Calculated properties

the gas-phase reaction Mo(C4H6)(CO)4 → Mo(C4H6)(CO)3 + CO, C4H6: butadiene by a collision-limit estimate on CCSD(T)//PBE0-D3(BJ) (remark: not checked against measurements) → log10 of the upper-bound first-order rate constant (s⁻¹) in the high-pressure limit at 200 °C 4.1, log10 of the upper-bound first-order rate constant (s⁻¹) in the high-pressure limit at 300 °C 6.5, log10 of the upper-bound first-order rate constant (s⁻¹) in the high-pressure limit at 400 °C 8.2
gas-phase reaction AlEt3(NH3) → AlEt3 + NH3 by a collision-limit estimate on ωB97M(2)//PBE0-D3(BJ) (remark: not checked against measurements) → log10 of the upper-bound first-order rate constant (s⁻¹) in the high-pressure limit at 200 °C 6.6, log10 of the upper-bound first-order rate constant (s⁻¹) in the high-pressure limit at 300 °C 8.5, log10 of the upper-bound first-order rate constant (s⁻¹) in the high-pressure limit at 400 °C 9.7
gas-phase reaction InMe(NH2)2 → In(NH2)2 + Me by a collision-limit estimate on r²SCAN-D4//PBE0-D3(BJ) (remark: not checked against measurements) → log10 of the upper-bound first-order rate constant (s⁻¹) in the high-pressure limit at 200 °C -8.3, log10 of the upper-bound first-order rate constant (s⁻¹) in the high-pressure limit at 300 °C -3.8, log10 of the upper-bound first-order rate constant (s⁻¹) in the high-pressure limit at 400 °C -0.6
gas-phase reaction SiEt(NMe2)3 → Si(NMe2)3 + Et by a collision-limit estimate on ωB97M(2)//PBE0-D3(BJ) (remark: not checked against measurements) → log10 of the upper-bound first-order rate constant (s⁻¹) in the high-pressure limit at 200 °C -20.5, log10 of the upper-bound first-order rate constant (s⁻¹) in the high-pressure limit at 300 °C -13.4, log10 of the upper-bound first-order rate constant (s⁻¹) in the high-pressure limit at 400 °C -8.3
gas-phase reaction InMeF2 → InMeF + F by a collision-limit estimate on PBE0-D3(BJ) (remark: not checked against measurements) → log10 of the upper-bound first-order rate constant (s⁻¹) in the high-pressure limit at 200 °C -31.9, log10 of the upper-bound first-order rate constant (s⁻¹) in the high-pressure limit at 300 °C -23.2, log10 of the upper-bound first-order rate constant (s⁻¹) in the high-pressure limit at 400 °C -17.1
gas-phase reaction InHEt2 → InHEt + Et by a collision-limit estimate on r²SCAN-D4//PBE0-D3(BJ) (remark: not checked against measurements) → log10 of the upper-bound first-order rate constant (s⁻¹) in the high-pressure limit at 200 °C -3.9, log10 of the upper-bound first-order rate constant (s⁻¹) in the high-pressure limit at 300 °C 0.3, log10 of the upper-bound first-order rate constant (s⁻¹) in the high-pressure limit at 400 °C 3.2
gas-phase reaction GaF3(AsH3) → GaF3 + AsH3 by a collision-limit estimate on r²SCAN-D4//PBE0-D3(BJ) (remark: not checked against measurements) → log10 of the upper-bound first-order rate constant (s⁻¹) in the high-pressure limit at 200 °C 8.7, log10 of the upper-bound first-order rate constant (s⁻¹) in the high-pressure limit at 300 °C 10.1, log10 of the upper-bound first-order rate constant (s⁻¹) in the high-pressure limit at 400 °C 11.1
gas-phase reaction Zr(OMe)3(SMe) → Zr(OMe)3 + SMe by a collision-limit estimate on PBE0-D3(BJ) (remark: not checked against measurements) → log10 of the upper-bound first-order rate constant (s⁻¹) in the high-pressure limit at 200 °C -19.0, log10 of the upper-bound first-order rate constant (s⁻¹) in the high-pressure limit at 300 °C -12.3, log10 of the upper-bound first-order rate constant (s⁻¹) in the high-pressure limit at 400 °C -7.5
gas-phase reaction ZnMe(SiH3) → ZnMe + SiH3 by a collision-limit estimate on PBE0-D3(BJ) (remark: not checked against measurements) → log10 of the upper-bound first-order rate constant (s⁻¹) in the high-pressure limit at 200 °C -13.5, log10 of the upper-bound first-order rate constant (s⁻¹) in the high-pressure limit at 300 °C -8.1, log10 of the upper-bound first-order rate constant (s⁻¹) in the high-pressure limit at 400 °C -4.3
gas-phase reaction Mo(CO)5(PF3) → Mo(CO)5 + PF3 by a collision-limit estimate on ωB97M(2)//PBE0-D3(BJ) (remark: not checked against measurements) → log10 of the upper-bound first-order rate constant (s⁻¹) in the high-pressure limit at 200 °C -0.6, log10 of the upper-bound first-order rate constant (s⁻¹) in the high-pressure limit at 300 °C 2.7, log10 of the upper-bound first-order rate constant (s⁻¹) in the high-pressure limit at 400 °C 4.9
gas-phase reaction Ir(acac)(C4H6) → Ir(C4H6) + acac, C4H6: butadiene, acac: acetylacetonato by a collision-limit estimate on PBE0-D3(BJ) (remark: not checked against measurements) → log10 of the upper-bound first-order rate constant (s⁻¹) in the high-pressure limit at 200 °C -33.0, log10 of the upper-bound first-order rate constant (s⁻¹) in the high-pressure limit at 300 °C -23.5, log10 of the upper-bound first-order rate constant (s⁻¹) in the high-pressure limit at 400 °C -16.9
the gas-phase reaction BCl(NMe2)2 → B(NMe2)2 + Cl by a collision-limit estimate on r²SCAN-D4//PBE0-D3(BJ) (remark: not checked against measurements) → log10 of the upper-bound first-order rate constant (s⁻¹) in the high-pressure limit at 200 °C -37.0, log10 of the upper-bound first-order rate constant (s⁻¹) in the high-pressure limit at 300 °C -27.5, log10 of the upper-bound first-order rate constant (s⁻¹) in the high-pressure limit at 400 °C -20.8
gas-phase reaction ZnHI → ZnI + H by a collision-limit estimate on ωB97M(2)//PBE0-D3(BJ) (remark: not checked against measurements) → log10 of the upper-bound first-order rate constant (s⁻¹) in the high-pressure limit at 200 °C -19.1, log10 of the upper-bound first-order rate constant (s⁻¹) in the high-pressure limit at 300 °C -12.9, log10 of the upper-bound first-order rate constant (s⁻¹) in the high-pressure limit at 400 °C -8.5
gas-phase reaction AuMe3(PMe3) → AuMe3 + PMe3 by a collision-limit estimate on CCSD(T)//PBE0-D3(BJ) (remark: not checked against measurements) → log10 of the upper-bound first-order rate constant (s⁻¹) in the high-pressure limit at 200 °C 0.0, log10 of the upper-bound first-order rate constant (s⁻¹) in the high-pressure limit at 300 °C 3.3, log10 of the upper-bound first-order rate constant (s⁻¹) in the high-pressure limit at 400 °C 5.5
the gas-phase reaction [Cu(NH2)]2 → 2 Cu(NH2) by a collision-limit estimate on ωB97M-V//PBE0-D3(BJ) (remark: not checked against measurements) → log10 of the upper-bound first-order rate constant (s⁻¹) in the high-pressure limit at 200 °C -7.7, log10 of the upper-bound first-order rate constant (s⁻¹) in the high-pressure limit at 300 °C -3.2, log10 of the upper-bound first-order rate constant (s⁻¹) in the high-pressure limit at 400 °C 0.0
gas-phase reaction AlH2(iBu) → AlH2 + iBu by a collision-limit estimate on r²SCAN-D4//PBE0-D3(BJ) (remark: not checked against measurements) → log10 of the upper-bound first-order rate constant (s⁻¹) in the high-pressure limit at 200 °C -13.8, log10 of the upper-bound first-order rate constant (s⁻¹) in the high-pressure limit at 300 °C -8.1, log10 of the upper-bound first-order rate constant (s⁻¹) in the high-pressure limit at 400 °C -4.1